First-principles data

gaseous GeH2(NMe3), name: dihydrido(trimethylamine)germanium
functional: G0W0@ωB97X-D3(BJ)//ωB97X-D3(BJ)
remark: not checked against measurements
ionization energy of occupied level 10, counted from the highest, degenerate levels grouped: 20.8 eV
ionization energy of occupied level 11, counted from the highest, degenerate levels grouped: 23.8 eV
ionization energy of occupied level 12, counted from the highest, degenerate levels grouped: 29.8 eV

gaseous GeH(NH2)3, name: triaminogermane
functional: G0W0@ωB97X-D3(BJ)//ωB97X-D3(BJ)
remark: not checked against measurements
ionization energy of occupied level 10, counted from the highest, degenerate levels grouped: 26.1 eV
ionization energy of occupied level 11, counted from the highest, degenerate levels grouped: 26.9 eV